DFT results

Task: estimate the r2SCAN result for Ac2Si2S7 (P-1).
Answer: net magnetization 0.00 Bohr magnetons per atom

Task: estimate the r2SCAN result for CoTi₂S₄ (P3̄m1, no. 164).
Answer: volume per atom 17.4 A^3/atom

Task: estimate the r2SCAN+U+rVV10 result for the (010) Bi₃FeO₇ surface (P2₁, no. 4) (remark: perhaps lowered by a distortion).
Answer: surface energy σ 0.76 J m-2

Q: What does HSE06 give for KAg3Ge4Si3S12 (P-43n)?
A: The calculated min. direct gap is 3.32 eV and the calculated band-gap energy (incl. SOC) is 3.28 eV.

Q: What does r2SCAN give for RbScO₂ (P6₃/mmc, no. 194)?
A: The formation energy is -2.94 eV per atom.

Task: estimate the the study of a defect in DD-RSH-CAM (with r2SCAN's lattice and size correction) result for a H interstitial defect (Hᵢ) in YZnAsO (R3̄m, no. 166).
Answer: E_C − E_D (DD-RSH-CAM) 1.52 eV, E_A − E_VBM of the defect (DD-RSH-CAM) 0.05 eV, DD-RSH-CAM energy separation between the deepest defect level and the nearer of the VBM and CBM 0.05 eV and E_f(H_i⁺) at the VBM (DD-RSH-CAM, relative to H₂ gas) 1.22 eV

Q: What does r2SCAN+rVV10 give for NaLiNb2Te4 (P-3m1)?
A: The volume per atom is 23.9 A^3/atom.

Q: What does r2SCAN give for Mg₁₆AuZr₇O₃₂ (P1̄, no. 2)?
A: The formation energy is -3.02 eV per atom.

Task: estimate the r2SCAN+rVV10 result for CrC7O5NHF2 (P-1).
Answer: net magnetization 0.00 Bohr magnetons per atom

Task: estimate the optB88-vdW result for 3R-TaS₂ (R3m, no. 160).
Answer: net magnetization 0.00 Bohr magnetons per atom

Q: What does PBEsol give for HgIn₂GeP₄ (P4̄2m, no. 111)?
A: The density ρ is 5.47 g/cm3, the energy above the lowest-energy combination of other phases is 55 meV per atom and the electronic density of states at the Fermi level N(E_F) is 0.02 per eV per atom.

Q: What does r2SCAN+rVV10 give for LiMg2InTe4 (Pmn21)?
A: The formation energy is -0.88 eV per atom.